* amorphous SiO2 surface with an OH density of 4.1 nm⁻², reaction O-H* + GeCl4 → O-GeCl3* + HCl, simulation cell cross-section 1.45 nm²: rev-vdW-DF2//r2SCAN+rVV10 (remark: r2SCAN+rVV10 missed its lab check on barriers; a higher saddle may lie on the way; one patch of a glass that a learned potential made; the adsorbed and transition states count from slightly different forms of the surface; the slab has a lower form) barrier height measured from the adsorbed state 1.03 eV
* H-terminated Si(001)-(2×1) under −1.5% in-plane strain, reaction GeH4(g) + H* → GeH3* + H2(g) (exchange with a surface group; the molecule's Ge atom gives one of its own H atoms to the leaving group, and takes the surface's) at a surface Si atom, periodic surface cell, 2.29 nm²: rev-vdW-DF2//r2SCAN+rVV10 (remark: not checked against measurements; a lower path may exist) ΔE‡ (from the adsorbed state) 1.95 eV, ΔE‡ measured from the infinitely separated reactants 1.77 eV, reverse activation barrier measured from the adsorbed final state 2.15 eV, ΔE‡_overall, largest rise from any state to a subsequent one, desorption step included 1.95 eV